DFT results

Crystal, Space group, expt., Functional, Magnetic moment [μB per atom]
TiMnH4, "P4/mmm, no. 123", -, r2SCAN, 0.00
PtIBr, "P-1, no. 2", -, r2SCAN+rVV10, 0.00
orthorhombic ZnSnN2, Pna21, -, HSE06, 0.00
LiMnVF6, "P4_2nm, no. 102", -, r2SCAN, 0.00
Hg2InGa3Te8, "P-4, no. 81", -, r2SCAN+rVV10, 0.00
CsNF6, "R-3m, no. 166", -, r2SCAN, 0.00
CoF4 (cobalt(IV) fluoride), "P2_1/c, no. 14", -, r2SCANh, 0.60
CrSeCl, "I4_1md, no. 109", -, PBE, 1.00
Rb2LiPO4, "Cmc2_1, no. 36", -, r2SCAN, 0.00
CaCoF4, "I4_1/a, no. 88", -, r2SCAN+U, 0.00
K2BiFeO6, Fm-3m, -, r2SCAN, 0.41
KHg4Sb3, "R-3m, no. 166", -, r2SCAN, 0.00
ZnFeInO4, P2/m, -, r2SCAN+U+rVV10, 0.00
AgFeOF2, "Pmma, no. 51", -, r2SCAN+U, 0.00
HgSe (mercury(II) selenide), "P4, no. 75", -, r2SCAN, 0.00
Eu2SiO4 (europium(II) orthosilicate), "C2/m, no. 12", "Eu2SiO4 (orthorhombic, Pnma): saturation moment per atom = 1.86 μB (single crystal, 0 K)", PBE, 2.00